compound, symmetry, method, volume per atom [Å³ per atom]
Ti2FeNi, Fm-3m, DFT (PBE), 13.3
TaGeAs, P4/nmm, r2SCAN meta-GGA, 16.9
KWO3(OH)·H2O, P21, r2SCAN+rVV10, 10.8
Ra4PtGa2, P-3m1, r2SCAN meta-GGA, 45.3
GaSiP3, Pnma, r2SCAN meta-GGA, 20.1
Ti2Nb2CuGe, F222, r2SCAN meta-GGA, 16.1
KSnCl3, Pnma, r2SCAN+rVV10, 27.5
Rb4WO5, Cm, r2SCAN meta-GGA, 22.4